According to r2SCAN meta-GGA, interstitial H at the Ga core of the Lomer edge dislocation in GaAs in F-43m (Burgers vector 1/2⟨110⟩, line along ⟨110⟩, glide plane (001), core structure: 5/7 ring, one defect per 16.0 Å of line) (remark: this method missed its lab check in Si; includes the potential of a charged line, which depends on the cell; the crystal between the cell's cores is strongly sheared) has a binding energy to the dislocation (positive if they attract, Fermi level 0.24 eV above the valence band) of 1.59 eV and a binding energy to the dislocation (positive if they attract, Fermi level 0.37 eV above the valence band) of 1.59 eV.

According to ωB97M-V//r2SCAN+rVV10, SiMe2(NMe2)2 adsorbed on bare MgO(100) (coverage 0.71 per nm², intact) (remark: not checked against measurements) has an adsorption energy (negative if bound) of -1.08 eV.

According to harmonic transition-state theory on rev-vdW-DF2, the reaction CH3OH* → CH2OH* + H* on Mo(321) precovered with 9.0 CO per nm² (1.11 nm² cell) (remark: this method missed its lab check on clean surfaces' barriers; the layer has a lower arrangement that the search missed; the search may have missed a lower arrangement of the layer) has a log10 of the forward rate constant in s⁻¹ (200 °C) of 0.9, a log10 of the forward rate constant in s⁻¹ (300 °C) of 2.9 and a log10 of the forward rate constant in s⁻¹ (400 °C) of 4.3.

At the PBEsol (partly with r2SCAN force constants) + T-matrix and Boltzmann transport level, a substitutional tungsten impurity (W_C) in diamond (C) (net charge -1, 1 unpaired e⁻, 1E20 defects/cc, free-carrier scattering omitted) (remark: the same calculation in r2SCAN missed its lab check on dopants that give free carriers; leaves out scattering by the defect's spin or reorientation; rough, as its electronic state depends on the k-points; rough, as its distortion may be an artifact of one k-point; the force constants are rough; sensitive to a small gap between the defect's levels) shows a lattice thermal conductivity at 300 K (with only the defect's mass change) of 495 W/(m K) and a lattice thermal conductivity at 300 K (with only the defect's force-constant change) of 497 W/(m K).

According to DFT (PBEsol), Pd at the Mo(110)/TiN(001) coincidence interface (area per solute 0.84 nm², supercell with 12:10 surface cells, rotation angle 26.2°, in-plane strains in TiN of -1.9% and -4.1%) (remark: the same calculation in r2SCAN missed its lab check; an idealized interface, with no sites tried inside the TiN; the fracture surfaces are metastable) has a Rice-Wang change in the work of separation per solute atom (negative if embrittling) (solute on the Mo fracture surface) of -0.62 eV.

At the DD-r2SCAN level, a complex of a phosphorus-for-silicon substitution and a germanium-for-silicon substitution (P_Si–Ge_Si) in β-Si3N4 (total magnetic moment 1 μB for q = 0 and 0 μB for q = -1, metastable configuration at q = -1) (remark: one charge is never the lowest (negative U)) shows a transition level above valence band (0/-1) of 5.02 eV and a transition level below conduction band (0/-1) of 1.93 eV.

According to r2SCAN meta-GGA, a Ga atom (bonded to 4 O; 3.31 Å from the defect) at an O vacancy holding one H (charge -1; as H on metal; the missing O was bonded to 3 In; nearest metals In at 1.9 Å, In at 2.0 Å, In at 2.4 Å, In at 3.0 Å and Ga at 3.5 Å) in amorphous In-Ga-Zn oxide (In:Ga:Zn = 3:2:1) (remark: not checked against measurements; a learned potential made the glass; metals trap two of the electrons, and in HSE06 such forms are almost never as stable as charge +1; without the cell's charged background, about 0.2 eV higher per unit of positive charge; with the core hole its sign may differ) has an initial-state Ga 1s binding-energy shift (relative to its element's mean in the defect-free film) of 0.10 eV and an initial-state Ga 1s binding-energy shift (relative to the same atom without the defect) of 0.03 eV.

At the TASK on r2SCAN+rVV10 geometries level, 2H-MoTe2 (P63/mmc) with F on 1% of the Te sites (2.6×10²⁰ cm⁻³) (bulk layered crystal, periodic array of neutral dopants, at the undoped r2SCAN+rVV10 lattice, site symmetry m, no spin-orbit coupling) (remark: not checked against measurements; another form is close in energy, and other methods may prefer it) shows a dopant scattering potential for electrons (rms matrix element times cell volume, between states 0.71 Å⁻¹ apart and 0.00 eV from the band edge) of 36 eV Å³.

At the r2SCAN+rVV10 level, the reaction Br(g) → Br(surface) on initially clean Si(111)-(2×2) adatom–rest-atom surface after adsorption of 10.4 Br atoms per nm² (1.53 nm^2 surface supercell) (remark: this method missed its lab check on metals; a rebuilt layer, which a real surface needn't reach) shows a mean reaction energy (from zero up to this coverage) of -3.22 eV.

According to detailed balance with unit sticking on rev-vdW-DF2, ZrCl4 adsorbed on the ZrAl3(110) surface, D0₂₃ structure, Al-terminated (remark: this method missed its lab check on binding energies) has a log10 of the desorption rate constant in s⁻¹ (200 °C) of -7.7, a log10 of the desorption rate constant in s⁻¹ (300 °C) of -3.3 and a log10 of the desorption rate constant in s⁻¹ (400 °C) of -0.3.

According to harmonic transition-state theory on optB88-vdW//rev-vdW-DF2, the reaction Ni(CH2CHCH2)(Cp)* → Ni(CH2CHCH2)* + (Cp)* on Ni/Si-terminated NiSi(111) precovered with 2.6 Si per nm² (cell cross-section 1.16 nm^2) (remark: the same calculation in rev-vdW-DF2 missed its lab check on clean surfaces' barriers; DFT didn't follow the whole path; may be too fast, as any rise to the separated fragments isn't counted) has a log10 of the forward rate constant in s⁻¹ (200 °C) of 4.4, a log10 of the forward rate constant in s⁻¹ (300 °C) of 5.9 and a log10 of the forward rate constant in s⁻¹ (400 °C) of 7.1.

At the r2SCAN meta-GGA level, Y dissolved interstitially in a-SiCN:H with 21% H (charge state +1, averaged over cells) (remark: the glass is a bond-switching model) shows a Bader charge of Y (at the transition state of migration) of 1.97 e, a net spin moment (at the transition state of migration) of 0.0 μB, a distance from Y to its nearest atom (at the transition state of migration) of 2.02 Å and a strain energy of the glass (at the transition state of migration) of 3.77 eV.

At the PBEsol ΔSCF on r2SCAN geometries level, an O atom (bonded to 1 Al at 1.90 Å and 2 Hf at 2.00 to 2.12 Å; 2.7 Å from the defect's centre; 1.9 Å into the monoclinic HfO2(001) from the electrode's outer plane) at a Ti vacancy (in the electrode's outer plane) in a stack of monoclinic HfO2(001) sandwiched between Ti3AlC(001) electrodes (remark: atoms' shifts narrowly missed their lab check; one small model of the interface; atoms move off their sites; the stack's own moments are left out; the oxide's binding energies are probably too high) shows a core-level O 1s binding energy (from the Fermi level, calibrated to one measured line) of 531.36 eV.

According to r2SCAN+rVV10, a surface Si atom (bonded to 3 C, and to N of the adsorbate; 0.1 Å below the adsorbate-free surface's top heavy atom) beside intact adsorbed aniline on bare 4H-SiC(11-20) (coverage 0.93 per nm²) has a shortest bond length Si-C of 1.77 Å, a longest bond length Si-C of 1.89 Å and a bond length Si-N (to the adsorbate) of 1.98 Å.

At the PBEsol with a finer k-mesh on r2SCAN+rVV10 geometries level, a tetragonal P4mm PbTiO3(001) slab between two Co-terminated CoAl(001) contacts held at the same potential (16 cation planes thick, ending in TiO2 below and PbO above, CsCl-type CoAl strained to fit the film, abrupt single-domain model, polarized toward the top interface) (remark: the same calculation in HSE06 missed its lab check; carriers spilled into the film in r2SCAN+rVV10, so barriers and fields reflect a pinned band edge, not the interface) shows an electron barrier (interface that the polarization points away from) of 0.66 eV, an electron barrier (interface that the polarization points toward) of -0.14 eV, a hole barrier (interface that the polarization points away from) of 0.99 eV and a hole barrier (interface that the polarization points toward) of 1.79 eV.

According to PBEsol on HSE06 geometries, a complex of an indium-for-gallium substitution and a cadmium-for-gallium substitution (In_Ga–Cd_Ga) in wurtzite GaN (charge +1, spin 1, about C1 symmetry, nucleus: In with 4 N at 2.10 to 2.12 Å, part of the defect, 5.15 Å from the atom with the most spin) (remark: the isotropic part lacks core polarization) has an isotropic ¹¹⁵In hyperfine coupling a of -44.8 MHz and an axial ¹¹⁵In hyperfine coupling b (A∥ = a + 2b) of 1.69 MHz.

According to HSE06 hybrid DFT, F on O's site next to Hf on Y's site in cubic Y2O3 in Ia-3 (charge -1, spin 1/2, on the Y site with 6 O at a mean 2.28 Å, about C1 symmetry, nucleus: Y with 5 O at 2.22 to 2.36 Å and 1 F at 2.32 Å, with the most spin) has a net spin on the atom (in its Voronoi cell) of 0.204 electrons, a net s spin on the atom (in its PAW sphere) of 0.013 electrons, a net p spin on the atom (in its PAW sphere) of 0.026 electrons, a net d spin on the atom (in its PAW sphere) of 0.105 electrons and a net f spin on the atom (in its PAW sphere) of 0.003 electrons.

At the r2SCAN meta-GGA level, an O atom (bonded to 3 In and 1 Zn; 3.99 Å from the defect) at interstitial H (charge -1; as H on metal; nearest metals Zn at 1.8 Å, In at 2.0 Å, In at 2.1 Å, Zn at 2.9 Å and Zn at 2.9 Å) in non-crystalline In-Zn oxide of metal composition In:Zn = 1:2 (remark: not checked against measurements; a learned potential made the glass; usually not the lowest form at this charge; includes a lasting rearrangement of the glass; without the cell's charged background, about 0.2 eV higher per unit of positive charge; with the core hole its sign may differ) shows an initial-state O 1s binding-energy shift (relative to its element's mean in the defect-free film) of -0.05 eV and an initial-state O 1s binding-energy shift (relative to the same atom without the defect) of 0.04 eV.

At the r2SCAN with a full core hole level, an O atom (neighbours Ga at 1.84 Å (which has 4 O), Ga at 1.97 Å (5 O), In at 2.15 Å (6 O)) in melt-quenched amorphous InGaZnO4 (quench rate 3 K/ps) (quenched structure 8, no defects, broadening of 1 eV, energy axis shifted so the ZnO peak matches experiment) (remark: not checked against measurements; a learned potential made the glass) shows a peak cross-section of the O K-edge absorption (1st of 4 peaks) of 0.99 Mb, a peak cross-section of the O K-edge absorption (2nd of 4 peaks) of 0.80 Mb, a peak cross-section of the O K-edge absorption (3rd of 4 peaks) of 0.80 Mb and a peak cross-section of the O K-edge absorption (4th of 4 peaks) of 0.44 Mb.

At the RPBE on r2SCAN geometries level, interstitial O at the I2 stacking fault on (0001) in Hf in P63/mmc (remark: not checked against measurements) shows a segregation energy (on the lowest site in the fault, negative if bound) of -0.044 eV.

At the TASK on r2SCAN geometries level, ZnO (P63mc) with As on 2.78% of the Zn sites (1.2×10²¹ cm⁻³) (periodic array of neutral dopants, at the undoped r2SCAN lattice, site symmetry m, no spin-orbit coupling) (remark: not checked against measurements; another form is close in energy, and other methods may prefer it) shows a shift of the valence band edge on doping (aligned at the host's cores) of 0.006 eV, a spectral weight kept by the valence band edge of 81 %, a share of the valence band edge on As of 0.1 %, a shift of the conduction band edge on doping (aligned at the host's cores) of 0.167 eV, a spectral weight kept by the conduction band edge of 85 % and a share of the conduction band edge on As of 4.1 %.

According to PBEsol + Kubo-Greenwood, random substitution of copper by cobalt in Cu in Fm-3m, cubic (12.0 per 100 host sites, ferromagnetic initial configuration, static lattice, directionally averaged, two-current model) (remark: spin mixing could raise it severalfold; functionals differ widely on it; from only two cells) has a residual resistivity of 7.3 μΩ cm and a residual resistivity per defect concentration of 0.61 μΩ cm per % of sites.

According to r2SCAN meta-GGA, an O atom (bonded to 3 Ga; 3.91 Å from the defect) at an O vacancy (charge 0; the missing O was bonded to 3 Ga; nearest metals Ga at 1.5 Å, Ga at 1.8 Å, Ga at 2.4 Å, Ga at 2.9 Å and In at 3.6 Å) in non-crystalline In-Ga oxide of metal composition In:Ga = 1:5 (remark: such values missed their lab check; a learned potential made the glass) has a quadrupole coupling C_Q of ¹⁷O of 4.07 MHz and a field-gradient asymmetry η of 0.73.

At the r2SCAN+rVV10 level, an MFM capacitor at V = 0 (film: Pca21 Hf0.5Zr0.5O2 (001), both electrodes: Ru (0001)) (8 cation planes thick, ordered alloy, hcp Ru strained to fit the film, abrupt single-domain model, polarization counted from cubic fluorite, polarized from bottom to top, with one O moved from the film's outermost layer into the electrode at the top interface, one per 79 Å², neutral cell, planes counted from the interface that the polarization points away from) (remark: not checked against measurements; the electrode is strained by up to 5.9%) shows an out-of-plane polar cation-anion offset in cation plane 2 of 0.29 Å, an out-of-plane polar cation-anion offset in cation plane 3 of 0.30 Å, an out-of-plane polar cation-anion offset in cation plane 4 of 0.31 Å, an out-of-plane polar cation-anion offset in cation plane 5 of 0.31 Å, an out-of-plane polar cation-anion offset in cation plane 6 of 0.32 Å and an out-of-plane polar cation-anion offset in cation plane 7 of 0.33 Å.

At the harmonic transition-state theory on optB88-vdW//rev-vdW-DF2 level, WOF4* → WOF3* + F* on H-precovered, Si-terminated tetragonal WSi2(112) (7.2 H/nm²) (cell cross-section 1.24 nm^2) (remark: the same calculation in rev-vdW-DF2 missed its lab check on clean surfaces' barriers; the barrier may be too high, as the path starts above the reactants' lowest state; the layer rearranges into a higher form than its reference, and a lower one may exist; may be too fast, as any rise to the separated fragments isn't counted) shows a log10 of the forward rate constant in s⁻¹ (200 °C) of 5.3, a log10 of the forward rate constant in s⁻¹ (300 °C) of 6.5 and a log10 of the forward rate constant in s⁻¹ (400 °C) of 7.4.

At the RPBE on r2SCAN geometries level, Sn migration by the interstitial mechanism in RuSi in Pm-3m (remark: not checked against measurements) shows a migration barrier (in all three dimensions) of 2.81 eV and a solution energy at the highest saddle (against bulk Sn) of 10.62 eV.

At the PBEsol on r2SCAN+rVV10 geometries level, a shorted capacitor of tetragonal (P4mm) PbZr0.5Ti0.5O3 (001) between Cu(001) electrodes (16 cation planes thick, ending in (Zr,Ti)O2 below and PbO above, ordered alloy, fcc Cu strained to fit the film, single domain, polarized away from the top interface) (remark: not checked against measurements; an interface reacted; a band edge may be pinned at the Fermi level) shows an out-of-plane electric field in the film (negative if it opposes the polarization) of -2.1 MV/cm.

According to r2SCAN ΔSCF, a complex of a silicon-for-aluminum substitution and a calcium-for-aluminum substitution (Si_Al–Ca_Al) in alpha-Al2O3 in R-3c, rhombohedral (charge 0, atom: O with 1 Si at 1.83 Å, 2 Al at 1.84 to 1.90 Å and 1 Ca at 2.33 Å, 1.8 Å from the defect) (remark: such values missed their lab check) has a core-level O 1s binding-energy shift (relative to the perfect crystal) of -0.05 eV, an initial-state part of the O 1s shift (relative to the perfect crystal) of 0.03 eV and a final-state (screening) part of the O 1s shift (relative to the perfect crystal) of -0.08 eV.

According to LAK on r2SCAN geometries, a Zn atom (bonded to 3 O and 1 H; to 4 O without the defect; 1.43 Å from the defect) at an O vacancy holding one H (charge -1; as H on metal; the missing O was bonded to 1 Ga and 2 Zn; nearest metals Zn at 1.4 Å, Ga at 1.8 Å, Zn at 2.0 Å, Zn at 3.4 Å and In at 3.6 Å) in amorphous indium gallium zinc oxide with an atomic ratio of In:Ga:Zn = 1:1:4 (remark: such values missed their lab check; a learned potential made the glass; it may ionize in a larger cell; metals trap two of the electrons, and in HSE06 such forms are almost never as stable as charge +1) has a quadrupole coupling C_Q of ⁶⁷Zn of 27.1 MHz.

At the RPBE on rescaled r2SCAN geometries level, P at a vacancy trap on the Os sublattice of Al1 Os1 in Pm-3m, cubic (remark: not checked against measurements) shows a log10 of the vacancies per host atom needed to trap half of the P (100 °C) of -60.5, a log10 of the vacancies per host atom needed to trap half of the P (400 °C) of -34.2 and a log10 of the vacancies per host atom needed to trap half of the P (800 °C) of -22.0.

At the RPBE on rescaled r2SCAN geometries level, B trapped at a vacancy of Ru in RuO2 in P42/mnm (B next to 3 O, including the vacancy's formation, B taken from B2H6 with release of H2, removed Ru referred to the pure element) (remark: not checked against measurements; run without spin, though r2SCAN would give the crystal moments) shows a solution energy (without zero-point energy) of -1.45 eV and a solution energy (with zero-point energy from r2SCAN) of -1.72 eV.

According to ωB97M-V/C-PCM//B3LYP-D4, the oxidative attack of aqueous ClO⁻ on the Si–Ge bond of the SiH3–GeH3 cluster model of SiGe (etchant conc. 1 M, single-step oxidation, 3 added explicit H₂O) (remark: this method missed its lab check; only the oxidant's O transfer was searched, and its Cl transfer may be much faster; ωB97M-V's barriers for Ge and SiGe are far above those from measured etch rates) has a Gibbs energy barrier at 25 °C (largest rise from the reactants or any minimum reached first) of 58.8 kJ/mol and a log10 of the Eyring rate per bond in s⁻¹ (25 °C, 1 mol/L of etchant) of 2.5.